First-principles data

Li3AsSSe3 (Cm); vdW-DF-cx (remark: doubtful); average electron effective mass 0.93 m_e
Na4Se3S (P3m1); HSE06; average electron effective mass 0.39 m_e
ScRbTe<sub>2</sub> (R-3m, no. 166); TASK; average electron effective mass 0.81 m_e
Cu<sub>2</sub>O<sub>3</sub> (dicopper trioxide) (Fdd2, no. 43); r²SCAN+D3(BJ) (remark: doubtful: it relaxed to a cell whose proportions differ from the given one's by over 8%); average electron effective mass 1.08 m_e
AuKRbAs (Ama2, no. 40); PBEsol; average electron effective mass 0.32 m_e
SnHf<sub>4</sub>S<sub>10</sub> (C2/m, no. 12), isolated sheet, 2-layer-thick film; rev-vdW-DF2; average electron effective mass 0.41 m_e
Be4SiC3N8 (C2); PBEsol; average electron effective mass 0.40 m_e
SnTi<sub>3</sub>Ba<sub>4</sub>S<sub>12</sub> (I4mm, no. 107); r2SCAN (remark: doubtful: the gap is so narrow that the bands may be inverted); average electron effective mass 0.67 m_e
IrLiCs<sub>2</sub>Br<sub>6</sub> (P-3m1, no. 164); HISS; average electron effective mass 1.12 m_e
In₈AlGaP₆Sb₄ (C2); r2SCAN; average electron effective mass 0.05 m_e
SiAsS (P-1, no. 2), isolated sheet, 1-layer slab; HLE17; average electron effective mass 0.45 m_e
NaCd2InS4 (I-42m); HISS; average electron effective mass 0.23 m_e
ZrHfBa<sub>2</sub>F<sub>12</sub> (C222, no. 21); SCAN+rVV10 (remark: doubtful); average electron effective mass 8.64 m_e
Cu<sub>4</sub>Ge<sub>2</sub>Se<sub>5</sub>S (P1, no. 1); HSE06; average electron effective mass 0.11 m_e
SiSe<sub>2</sub> (silicon diselenide) (P-4m2, no. 115), isolated sheet, 1-layer slab; r²SCAN+D3(BJ); average electron effective mass 0.24 m_e
Mg<sub>8</sub>N<sub>4</sub>HF<sub>3</sub> (R-3m, no. 166); optB88-vdW; average electron effective mass 0.58 m_e